Crystal, Theory, Remark, Insulator density [g/cm³], Insulator's optical permittivity
amorphous AlN on 4H-SiC, r2SCAN, a learned potential made the glass, 2.978, 4.407
a-Al0.8Dy0.2O1.5/Ge insulator-semiconductor interface, r2SCAN, a learned potential made the glass; this method failed its lab check, 4.240, 2.916